Computed values

With DD-r2SCAN, we obtain for interstitial fluorine paired with an arsenic substitutional (Fᵢ–As_{Ge}) in diamond-cubic germanium (charge-state-specific ground-state geometry) a V_rel (q = 0) of 9.3 Å^3, a rate of change of formation energy with (001) in-plane biaxial tensile strain at charge 0 of -56 meV/%, a strain derivative of the defect formation energy for uniaxial stress along [110] (tensile strain positive), charge state 0, minimum over defect orientations of -30 meV/% and a maximum ∂E_form/∂ε over orientations, uniaxial tension along [110] with lateral relaxation, charge state 0 of -24 meV/%.
With transition-state theory on r2SCAN+rVV10, we obtain for the reaction Mo(CO)6 → MoC6O6* (in which the surface's Si-O bond parts) on dried amorphous SiO2, with strained, exposed Si and 1.4 free OH per nm² (1.45 nm² cell, gas at 10 Pa) (remark: this method missed its lab check on sticking probabilities; one patch of a glass that a learned potential made; the product can fall back, so it assumes a further step that takes 1 s; the slab has a lower form; with estimated vibrations) a log10(net TOF / s⁻¹) at 150 °C, without competing reactions of -9.7, a log10(net TOF / s⁻¹) at 250 °C, without competing reactions of -9.9, a log10(net TOF / s⁻¹) at 350 °C, without competing reactions of -10.4 and a log10(net TOF / s⁻¹) at 450 °C, without competing reactions of -10.7.
Calculations on interstitial oxygen (Oᵢ) in TiB₂ (titanium diboride) (P6/mmm) (p(H₂O) = p(H₂) = 1 bar, assuming no compound formation) with r2SCAN meta-GGA (remark: not checked against measurements) yield a log₁₀ solubility of O (O/host atomic ratio) at 100 °C of -66.8, a log₁₀ solubility of O (O/host atomic ratio) at 400 °C of -38.1 and a log₁₀ solubility of O (O/host atomic ratio) at 800 °C of -24.7.
With RPBE//rev-vdW-DF2, we obtain for the dissociation of adsorbed CH₃CCHC into adsorbed CH₂CCHC and H on Ni(111) (remark: not checked against measurements) an energy of reaction with all species adsorbed separately of 0.10 eV.
With r2SCAN + T-matrix and Boltzmann transport, we obtain for a fluorine dopant on an oxygen site (F_{O}) in m-hafnium dioxide (1×10²⁰ defects per cm³ of charge -1 on 3-coordinated O sites, excluding scattering by free carriers, axes a, b, c in order of increasing length) (remark: this method missed its lab check on dopants that give free carriers; the defect's scattering is probably a little low; the change in the bonds probably reaches beyond the atoms calculated; the host's anharmonic force constants fit less well than usual; sensitive to a small gap between the defect's levels) a lattice thermal conductivity along the a axis at 300 K of 11.3 W m-1 K-1, a lattice contribution to the thermal conductivity along [010] at 300 K of 12.4 W m-1 K-1 and a κ_lat normal to the ab plane at 300 K of 9.75 W m-1 K-1.
Calculations on the gas-phase reaction BiPhCl2 → BiCl2 + Ph with ωB97M-V//PBE0-D3(BJ) (remark: not checked against measurements) yield a bond dissociation energy at 298 K (as an enthalpy) of 243.7 kJ/mol, a ΔrG (298 K, 1 bar) of 191 kJ/mol, a ΔrG (500 K, 1 bar) of 153 kJ/mol and a ΔrG (700 K, 1 bar) of 116 kJ/mol.
Calculations on an isolated neutral Zn–I atom pair (lowest state found, referenced to the free atoms) with scalar-relativistic MP2 (remark: not checked against measurements) yield a pair potential V(r) at r = 1.3 Å of 43.72 eV, a pair potential V(r) at r = 1.4 Å of 28.22 eV, a pair potential V(r) at r = 1.5 Å of 17.99 eV, a pair potential V(r) at r = 1.6 Å of 11.16 eV, a pair potential V(r) at r = 1.8 Å of 3.508 eV and a pair potential V(r) at r = 2 Å of 0.177 eV.
Calculations on 2H-WSe₂ (P63/mmc) with 12.5% of the W atoms replaced by Ta (2.0×10²¹ cm⁻³) (layered bulk, neutral dopants in a periodic supercell, undoped r2SCAN+rVV10 lattice parameters, without SOC) with HSE06 on r2SCAN+rVV10 geometries (remark: not checked against measurements) yield a number of valence-band holes per acceptor of 1 and a calculated band gap of the pristine host of 1.496 eV.